r²SCAN predicts that Ca2LaZn in P4mm has a quadrupole coupling size (Zn) of 0.633 MHz and a highest NQR line (Zn) of 0.190 MHz.